Simulation summary

## TiZrTe4 (space group P2/m), sheet, 2 layers
rev-vdW-DF2 results
mean nearest-neighbor separation: 2.809 Å
geometric thickness (center to center of the outermost atoms): 10.26 Å
average interlayer spacing: 6.644 Å